Simulation summary

We ran r2SCAN-D4//PBE0-D3(BJ) on the gas-phase reaction TeH(OSiMe3) → Te + SiMe3(OH) (remark: not checked against measurements; the products need a change of spin) and found that its ΔH^‡(298 K), single step is 157.3 kJ/mol.
When the gas-phase reaction SiI3N(C(CH3)(NCH3))(CH3) → CH3NC(CH3)NCH2 + SiHI3 is calculated with r2SCAN-D4//PBE0-D3(BJ) (remark: the same calculation in ωB97M-V missed its lab check on main-group barriers), the ΔH‡_298 (single step) is 217.0 kJ/mol.
We ran r2SCAN+rVV10//PBE0-D3(BJ) on the gas-phase reaction Al(CH3CH(CH2)CH3)2(EtCp) → Al(CH3CH(CH2)CH3)(EtCp)(CH3) + CH3CHCH2 (remark: the same calculation in ωB97M-V missed its lab check on main-group barriers; a bond opens before this saddle, over an unknown barrier) and found that its ΔH‡_298 (single step) is 159.8 kJ/mol.
We ran ωB97M-V//ωB97X-D3(BJ) on the gas-phase ligand exchange SiH3N(CH3)2 + AlI3 → SiH2IN(CH3)2 + AlHI2 (remark: not checked against measurements; the saddle lies below the separated products) and found that its enthalpy of the singlet transition state relative to the separated reactants at 298 K is 25.7 kJ/mol.
When the gas-phase abstraction RhCl3 + CH3 → RhCl2 + CH3Cl is calculated with r2SCAN-D4//ωB97X-D3(BJ) (remark: the same calculation in ωB97M-V missed its lab check on activation energies; a ground state's spin is unsure), the enthalpy of activation at 298 K relative to the separated reactants on the quartet path is -73.0 kJ/mol.
When the gas-phase reaction SnMe3(NHEt) → SnHMe3 + HN=CHMe is calculated with ωB97M-V//PBE0-D3(BJ) (remark: not checked against measurements), the ΔH^‡(298 K), single step is 241.8 kJ/mol, the ΔG‡ (298 K, 1 bar), one step is 246 kJ/mol, the ΔG‡ (500 K, 1 bar), one step is 248 kJ/mol and the ΔG‡ (700 K, 1 bar), one step is 248 kJ/mol.
We ran PBE0-D3(BJ) on the gas-phase reaction SiF3(OtBu) → SiF3(OH) + Me2C=CH2 (remark: not checked against measurements) and found that its ΔH^‡(298 K), single step is 196.7 kJ/mol and its single-step entropy of the transition state relative to the reactants at 298 K and 1 bar is 22 J/(mol K).
We ran ωB97M-V//ωB97X-D3(BJ) on the gas-phase oxidative addition RhCl(PF3)2 + CH3OH → RhH(CH3O)Cl(PF3)2 (remark: this method missed its lab check on activation energies) and found that its enthalpy of the singlet transition state relative to the separated reactants at 298 K is 72.4 kJ/mol.
We ran CCSD(T)//PBE0-D3(BJ) on the gas-phase reaction Ti(OMe)4 + HF → TiF(OMe)3 + MeOH (remark: not checked against measurements; the reactants first form a complex; the barrier from the reactants' complex may be much higher) and found that its single-step enthalpy barrier at 298 K from separated reactants is -27.6 kJ/mol.
When the formation of RhH(CH2CHCH2)(SiHCl2)(CO)2 from Rh(CH2CHCH2)(CO)2 and SiH2Cl2 by gas-phase oxidative addition is calculated with PBE0-D3(BJ)//ωB97X-D3(BJ) (remark: the same calculation in ωB97M-V missed its lab check on activation energies; part of the path wasn't followed, so the barrier may be higher; a lower saddle may exist), the enthalpy of the singlet transition state relative to the separated reactants at 298 K is -4.6 kJ/mol.
We ran ωB97M-V//PBE0-D3(BJ) on the gas-phase reaction Y(NEt2)3 + NH3 → Y(NH2)(NEt2)2 + HNEt2 (remark: not checked against measurements; the saddle lies below the separated products; the reactants first form a complex; the barrier from the reactants' complex may be much higher) and found that its single-step enthalpy barrier at 298 K from separated reactants is -52.0 kJ/mol, its one-step Gibbs free energy barrier at 298 K and 1 bar relative to the separated reactants is -9 kJ/mol, its one-step Gibbs free energy barrier at 500 K and 1 bar relative to the separated reactants is 21 kJ/mol and its one-step Gibbs free energy barrier at 700 K and 1 bar relative to the separated reactants is 50 kJ/mol.
When the gas-phase reaction Rh(EtCp)(cod) → Rh(CH3)(cod) + cyclo[C(CH2)CHCHCHCH] (cod: 1,5-cyclooctadiene) is calculated with RPBE//PBE0-D3(BJ) (remark: the same calculation in ωB97M-V missed its lab check on main-group barriers; a bond opens before this saddle, over an unknown barrier), the ΔH‡_298 (single step) is 248.0 kJ/mol.